Crystal  Symmetry  Case  Method  Remark  Workfunction [eV]
LaScPt2Zn  I-4m2  (100) surface, 8.1 Å film  MS-B86bl  -  3.22
Hf$_{3}$RuZn$_{2}$  -  film, in (110) orientation,, t ≈ 9 Å, outermost Ru atoms replaced with Os  DFT-r2SCAN  -  4.37
SnTe$_{3}$  P4/mmm  (110) surface plane, 15.7 Å slab  DFT (LDA)  doubtful  4.81
technetium trichloride (TcCl$_{3}$)  C2/m  2D form, layer count 1  TASK  -  5.51
NbCoP  Pnma  (010) surface plane, 3.6 Å slab  r2SCAN+rVV10  -  4.48
CuClI  P-1  (100) surface, 12.1 Å film  r2SCAN+D4+SOC  -  6.10
Rh$_{3}$Cu$_{7}$  C2/m  (110) surface plane, 14.1 Å slab  BEEF-vdW  -  4.90
Heusler ScPd$_{2}$Sn  -  (110) surface plane, 11.5 Å slab  DFT (LDA)  -  4.23
VAu  P2$_{1}$/m  (010) surface plane, 8.2 Å slab  rMGGAC  -  4.03
TaCu$_{2}$Al  P4/mmm  (110) surface plane, 6.1 Å slab  optB88-vdW  -  4.33
WMn2Si  Fm-3m  (110) surface, 8.1 Å film  DFT-r2SCAN  doubtful  4.74
Sc$_{6}$Ag$_{5}$Sn  Immm  (001) surface plane, 7.2 Å slab  rev-vdW-DF2  -  3.78
Fe$_{3}$SnGe  -  film, in (10$\bar{1}$1) orientation,, ~8 Å thick, indexed on the ordered crystal's axes, outermost Fe replaced by Co  DFT-PBEsol  -  4.63
RuPt  R$\bar{3}$m  (11$\bar{2}$0) surface plane, 5.4 Å slab  DFT-PBEsol  -  5.02
Hf$_{4}$ZrC$_{2}$N$_{3}$  C2/m  (100) surface plane, 9.3 Å slab  HSE12  -  3.79
LaZrSi  P4/nmm  (100) surface plane, 4.3 Å slab  DFT-r2SCAN  -  2.70